disilver selenide (Ag2Se) in Fd-3m; hybrid DFT (HSE06); calculated E_g: 3.41 eV; vs observed: Ag2Se (phase not stated): band gap 0.15 eV (298 K, direct)
InPb2IBr4 in I4/mcm; hybrid DFT (HSE06); calculated E_g: 2.50 eV
ScLuF6 in Fm-3m; hybrid DFT (HSE06); calculated E_g: 9.45 eV
CrKSe in Cmcm; DFT (r2SCAN); calculated E_g: 1.42 eV
Cs2Al2SiAs4 in Ibam; r²SCAN+rVV10; calculated E_g: 1.70 eV
AlO(OH) in Cmc21; hybrid DFT (HSE06); calculated E_g: 7.34 eV
TbAuCd in P-62m; DFT (PBE) (remark: 4f levels left out); calculated E_g: 0.00 eV
NbMoS2Br2 in Imm2; hybrid DFT (HSE06); calculated E_g: 1.32 eV
Ti4Ba3F18 in P-1; DFT (r2SCAN); calculated E_g: 0.60 eV
Zn3K2CsAs3 in P-6m2; HSEsol; calculated E_g: 1.11 eV
indium(II) selenide (InSe) in Pnnm; hybrid DFT (HSE06); calculated E_g: 1.58 eV; vs observed: InSe (rhombohedral, R3m): band gap 1.32 eV (indirect)
PtPbF6 in R-3m; DD-r²SCANH with spin-orbit coupling; calculated E_g: 5.40 eV